Calculations on an excess carbon atom in a-Ta36Si14N50 (in one cell, at the most stable site, with nearby atoms Si 1.91, Ta 2.08, Ta 2.15, Ta 2.28 Å away, without zero-point energy) with DFT-r2SCAN (remark: not checked against measurements; a cell of the glass isn't fully settled; a most stable site has a host atom moved to another place, and a lower one may have been missed; a learned potential made the glass) yield an E_sol per atom at the most stable site, diamond reference of 0.00 eV.
With RPBE on rescaled r²SCAN geometries, we obtain for an excess oxygen atom in a-Ta50N32O18 (in one cell, at the most stable site, with nearby atoms Ta 2.05, Ta 2.12, Ta 2.14, Ta 2.21 Å away, without zero-point energy) (remark: not checked against measurements; a most stable site has a host atom moved to another place, and a lower one may have been missed; a learned potential made the glass) a solution energy E_sol at the lowest-energy site (per atom, referenced to triplet O2 gas) of -3.39 eV.
Calculations on an excess bromine atom in a-Ru50Ta50 (in one cell, at the most stable site, with nearby atoms Ru 2.56, Ta 2.60, Ta 2.66, Ta 2.69, Ru 2.80, Ru 2.84, Ta 2.84, Ta 3.06 Å away, without zero-point energy) with PBEsol on rescaled r²SCAN geometries (remark: not checked against measurements; a most stable site has a host atom moved to another place, and a lower one may have been missed; a learned potential made the glass) yield a solution energy Es per dissolved atom at the energetically preferred site, from Br2 gas of 1.53 eV.
With PBEsol on rescaled r²SCAN geometries, we obtain for an excess bromine atom in a-Ta2N (in one cell, at the most stable site, with nearby atoms Ta 2.50, Ta 2.74, Ta 2.75, N 2.87, N 2.87, Ta 2.90, Ta 2.91, Ta 2.92 Å away, without zero-point energy) (remark: not checked against measurements; a most stable site has a host atom moved to another place, and a lower one may have been missed; a learned potential made the glass) a solution energy Es per dissolved atom at the energetically preferred site, from Br2 gas of 0.41 eV.
With RPBE on rescaled r²SCAN geometries, we obtain for an excess hydrogen atom in a-Ti47N33O20 (in one cell, at the most stable site, with nearby atoms Ti 1.80, Ti 1.82, Ti 1.93 Å away, without zero-point energy) (remark: not checked against measurements; a learned potential made the glass) a solution energy Es per dissolved atom at the energetically preferred site, from H2 gas of -0.25 eV.
With DFT-r2SCAN, we obtain for an excess fluorine atom in a-Ru80P20 (mean over cells, without zero-point energy) (remark: not checked against measurements; a most stable site has a host atom moved to another place, and a lower one may have been missed; a learned potential made the glass) a solution energy Es per dissolved atom at the energetically preferred site, from F2 gas of -0.87 eV.
Calculations on an excess fluorine atom in a-Ru72B28 (in one cell, at the most stable site, with nearby atoms Ru 2.16, Ru 2.23, Ru 2.31, Ru 2.37, Ru 2.58 Å away, without zero-point energy) with RPBE on rescaled r²SCAN geometries (remark: not checked against measurements; a most stable site has a host atom moved to another place, and a lower one may have been missed; a learned potential made the glass) yield a solution energy Es per dissolved atom at the energetically preferred site, from F2 gas of 0.18 eV.
Calculations on an excess chlorine atom in a-Ru37Ta37N26 (in one cell, at the most stable site, with nearby atoms Ru 2.43, Ta 2.49, Ta 2.52, Ta 2.86, Ta 3.05, Ta 3.11 Å away, without zero-point energy) with DFT-r2SCAN (remark: not checked against measurements; a site's energy may be too low, if the glass itself settled; a most stable site has a host atom moved to another place, and a lower one may have been missed; a learned potential made the glass) yield a solution energy Es per dissolved atom at the energetically preferred site, from Cl2 gas of -0.01 eV.